Simulation summary

* Li-Pt-Pd compound Li2Pt7Pd7 (Cm), -0.8% isotropic strain within the (010) plane: GGA-PBE cell volume per atom 14.9 A^3/atom